First-principles data

[HSE06 hybrid DFT] Ba3Fe2SnO9 in P4/mmm, neutral O vacancy defect (site 4 of 4), 30-atom cell: density of states within about 0.4 eV of the Fermi level = 0.002 states/eV per atom, net spin moment of the cell = 18 μB, largest spin moment on one atom = 4.048 μB
[SOGGA] Fe4CoAl5 in P4/mmm, neutral interstitial O, 40-atom cell (remark: doubtful): density of states within about 0.4 eV of the Fermi level = 0.865 states/eV per atom
[DFT-LDA] Ag2F5 in P-1: density of states within about 0.4 eV of the Fermi level = 0.258 states/eV per atom
[LAK] Ba3ScPb2O9 in P-3m1, neutral Pb vacancy defect, 30-atom cell (remark: doubtful: the cell, or its vacuum, may be too small for this result): density of states within about 0.4 eV of the Fermi level = 0.491 states/eV per atom
[HSE12s] Sc2InS4 in I4_1/amd: density of states within about 0.4 eV of the Fermi level = 0.290 states/eV per atom
[DFT-LDA] CdSb2 in P-3m1: density of states within about 0.4 eV of the Fermi level = 0.434 states/eV per atom
[HSE12s] Hf3TaS2Te5Se in Pm: density of states within about 0.4 eV of the Fermi level = 0.301 states/eV per atom
[AM05] Zr6RhSn in Pm-3, Cu-for-Rh substitution, 1 in 4: density of states within about 0.4 eV of the Fermi level = 1.088 states/eV per atom
[GFN1-xTB (tight binding)] Ge9Si2C in P3m1, neutral Ge vacancy defect (site 7 of 9), 48-atom cell: density of states within about 0.4 eV of the Fermi level = 0.280 states/eV per atom
[DFT (PBEsol)] CuS2 in R-3m, neutral Cu vacancy, 24-atom cell: density of states within about 0.4 eV of the Fermi level = 0.406 states/eV per atom
[DFT (PBEsol)] AgCu4Al3 in Pmma, neutral Al-on-Ag antisite defect, 32-atom cell: density of states within about 0.4 eV of the Fermi level = 0.233 states/eV per atom
[DFT (PBEsol)] Ag2Zn5Al in I4/mmm, neutral Zn vacancy defect (next to 4 Ag and 8 Zn), 32-atom cell: density of states within about 0.4 eV of the Fermi level = 0.298 states/eV per atom
[MS-B86bl] CrNi7 in P-6m2, Au-for-Ni substitution (site 3 of 3), 1 in 21: density of states within about 0.4 eV of the Fermi level = 1.290 states/eV per atom, spin polarisation near the Fermi level = -21.01 %, net spin moment of the cell = 19.57 μB, largest spin moment on one atom = 2.545 μB
[r2SCAN meta-GGA] MnRu5 in Amm2: density of states within about 0.4 eV of the Fermi level = 0.872 states/eV per atom
[DFT (PBEsol)] Hf2S in P6_3/mmc, Fe-for-Hf substitution, 1 in 16: density of states within about 0.4 eV of the Fermi level = 0.532 states/eV per atom, spin polarisation near the Fermi level = -14.58 %, net spin moment of the cell = 3.546 μB, largest spin moment on one atom = 2.821 μB
[HSE06 hybrid DFT] Y5Co2Si in Fmmm, Fe-for-Co substitution (site 1 of 2), 1 in 8: density of states within about 0.4 eV of the Fermi level = 0.638 states/eV per atom, spin polarisation near the Fermi level = 4.52 %, net spin moment of the cell = 5.885 μB, largest spin moment on one atom = 3.009 μB
[r2SCAN meta-GGA] Y2Fe2CSi2 in C2/m, neutral Y vacancy defect, 28-atom cell: density of states within about 0.4 eV of the Fermi level = 0.459 states/eV per atom
[HSE06 hybrid DFT] Ru3PtGa4 in R-3m: density of states within about 0.4 eV of the Fermi level = 0.205 states/eV per atom
[r2SCAN+D3(BJ)] CaSn2Bi2 in Cmcm, neutral Bi interstitial, 30-atom cell: density of states within about 0.4 eV of the Fermi level = 0.462 states/eV per atom
[SOGGA] ZrTiSi2Te2 in P4mm: density of states within about 0.4 eV of the Fermi level = 0.270 states/eV per atom
[r2SCAN meta-GGA] Mg7Sb in Fm-3m, Cd-for-Mg substitution (next to 12 Mg), 1 in 28: density of states within about 0.4 eV of the Fermi level = 0.350 states/eV per atom
[r2SCAN meta-GGA] Hf2TiSe4Te2 in C2/m (remark: doubtful): density of states within about 0.4 eV of the Fermi level = 0.273 states/eV per atom
[rev-vdW-DF2] HfTe3 in P2_1/m, Sn-for-Hf substitution, 12.5% Sn (remark: doubtful): density of states within about 0.4 eV of the Fermi level = 0.422 states/eV per atom
[HSE06 hybrid DFT] Mo3IrPtAl3 in R3, neutral Ir vacancy defect, 32-atom cell: density of states within about 0.4 eV of the Fermi level = 0.503 states/eV per atom